Simulation summary

| compound | symmetry | method | remark | most negative phonon frequency [cm^-1] | maximum phonon frequency [cm^-1] |
|---|---|---|---|---|---|
| ZrBi3Ag3S8 | #166 | r²SCAN | has imaginary modes | -11 | 295 |